Computed values

Within RPBE//rev-vdW-DF2, the reaction CoCp(CO)2* → Co(CO)2* + (Cp)* on Si-terminated CoSi2(111) (remark: this method puts whole depositions too far uphill) is found to have a ΔE_rxn (species adsorbed separately) of -0.79 eV.

Within optB88-vdW on rev-vdW-DF2 geometries, an ordered monolayer of the phosphonic acid C12H27O3P (R-PO(OH)2 → RPO3H* + ½ H2, R = dodecyl) on adsorbate-free W(110) surface (remark: not checked against measurements; a small difference, which magnifies errors) is found to have a reaction energy ΔE_r per molecule inserted into the monolayer (from 3.54 to 4.04 molecules/nm², negative if downhill) of -4.4 eV and a reaction energy ΔE_r per molecule inserted into the monolayer (from 4.04 to 4.72 molecules/nm², negative if downhill) of -5.4 eV.

Within harmonic transition-state theory on RPBE//rev-vdW-DF2, the conversion of adsorbed AlH₂ and adsorbed CuCl into adsorbed AlH₂Cl and adsorbed Cu on Al-terminated θ-CuAl₂(001) (remark: the saddle is only one stage's, and another may be higher; a lower minimum lies just before the saddle; DFT didn't follow the whole path) is found to have a lg(k_f/s⁻¹) at 200 °C, site-normalised, unit coverages of 10.4, a lg(k_f/s⁻¹) at 300 °C, site-normalised, unit coverages of 10.8 and a lg(k_f/s⁻¹) at 400 °C, site-normalised, unit coverages of 11.1.

An In atom (bonded to 5 O at 2.11 to 2.21 Å) in In-Ga-Zn oxide (amorphous, 2:1:3 metal atomic ratio) (defect-free, melt-quenched sample 2) was studied in r²SCAN (remark: such values missed their lab check, which had only other elements; a learned potential made the glass), where its C_Q(¹¹⁵In) equals -113 MHz and its EFG asymmetry parameter η equals 0.83.